crystal  symmetry  functional  remark  energy of mixing from Cs2SiF2Br2Cl2 and K2SiF2Br2Cl2 in the Fmmm structure [meV/atom]
Br2 Cl2 Cs1 F2 K1 Si1  No. 22  MS2  doubtful: it includes the strain energy of another functional's geometry  12.54